DFT results

| formula | case | functional | remark | result |
|---|---|---|---|---|
| fluorine substituting for oxygen in amorphous indium zinc oxide with In:Zn = 1:2 | O site originally coordinated by Zn (1.88 Å) and two In (2.03, 2.05 Å), EF at the CBM, referenced to ½F2 and ½O2 | HISS | a learned potential made the glass; not checked against measurements; one site in one model | E_form, charge state +1 -0.52 eV; E_form, charge state -1 -0.17 eV |
| flake-C13 adsorbed on Mo(321) | flake-C13: three fused rings of six bare carbon atoms, around one that they share | r2SCAN+rVV10//rev-vdW-DF2 | the same calculation in rev-vdW-DF2 missed its lab check | energy of formation from CH4(g) and H2(g) 19.01 eV |
| O2 as a molecular interstitial in an amorphous InGaZnO4 model obtained by cooling at 270 K ps⁻¹ | mean for sites next to voids, Fermi energy at the conduction band edge, with respect to gaseous O2 | DD-PBE0 | a learned potential made the glass; not checked against measurements, and a related check on crystals missed; without dispersion | E_form, charge state 0 0.74 eV; E_form, charge state -1 -0.45 eV; E_form, charge state -2 -1.25 eV |
| F at an interstitial site in amorphous In-Ga-Zn oxide (In:Ga:Zn = 1:2:1 at. ratio) | fluoride site at q = -1, F–Ga bond lengths 1.90 and 2.10 Å, Fermi level at the CBM, referenced to ½F2 | DD-PBE0 | a learned potential made the glass; not checked against measurements; one site in one model; includes a lasting rearrangement of the glass | E_form, charge state -1 -3.87 eV |